Computed values

Ba3Be3AsP2H3 (R3) by r2SCAN (remark: without LO-TO splitting) => highest zone-center phonon frequency 1522 cm⁻¹
Ba2Sb (Fm-3m) by r2SCAN (remark: doubtful: two programs disagree under PBEsol) => resistivity at 300 K 50.8 μΩ cm
Y3Ru2Au (P4/mmm), +3% strain along [100], no Poisson relaxation by PET-OMAD-S (machine-learned potential) => lowest optical phonon at the zone centre (negative if imaginary) 53.98 cm⁻¹
Ca2Pd3In (R-3m) by MACE-MPA-0 (machine-learned potential) => elastic constant C44 23.27 GPa, Poisson's ratio (Hill average) 0.305, longitudinal speed of sound in a polycrystal 4.064 km/s, transverse speed of sound in a polycrystal 2.151 km/s, elastic Debye temperature 260.1 K
Ca2NiIn (P4/mmm) by PBEsol+DMFT => largest lasting moment of a d shell in the paramagnet 0.151 μB, largest instantaneous moment of a d shell 0.908 μB, mass enhancement of the quasiparticles 1.210
Hf2TaSe3Te3 (P3m1), -4.5% biaxial strain in the (0001) plane, other dimensions held by r²SCAN+D3(BJ) (remark: without LO-TO splitting) => highest zone-center phonon frequency 252 cm⁻¹
ordered Ga0.75Al0.25Sb0.75As0.25 (Cm) by PBEsol (remark: doubtful: the gap is so narrow that the bands may be inverted) => mean electron effective mass 0.12 electron masses
molybdenum tribromide (R-3c) by mBEEF (remark: not the ground state) => formation energy -0.67 eV per atom [experimental value: MoBr3 (phase not stated): formation enthalpy = -283.7 kJ/mol (298.15 K, equilibrium measurements)]